MgSc2Zn (P4/mmm) was studied in hybrid DFT (HSE06), where its density of states N(E) averaged over approximately E_F ± 0.4 eV equals 0.640 states/eV per atom.
Within DFT (r2SCAN), a V_O⁰ center in OTiZr3 (Pm-3m) (35 atoms per supercell, pure elements as reference) is found to have an E_f of 6.5 eV.
Y substituting for Ti in corundum-type Ti2O3 (R-3c) (1 in 16) was studied in DFT-PBEsol, where its density of states N(E) averaged over approximately E_F ± 0.4 eV equals 0.542 states/eV per atom.
A V_Cu⁰ center (site 3 of 3) in AgAl2Cu3 (P3m1) (54-atom simulation cell) was studied in DFT (r2SCAN), where its average displacement of first-nearest-neighbor atoms away from the defect site equals -0.003 Å and its largest atomic shift in the host crystal equals 0.096 Å.